{"compound": "Co", "system": "(10-10)-oriented slab, ~11 Å thick", "method": "LDA (VWN)", "density of states within about 0.2 eV of the Fermi level [states/eV per atom]": 0.961, "spin polarisation near the Fermi level [%]": -67.82, "largest spin moment on one atom [μB]": 1.799}
{"compound": "MoReS3Se", "space_group": "Pm", "method": "DFT (LDA)", "density of states within about 0.2 eV of the Fermi level [states/eV per atom]": 0.521}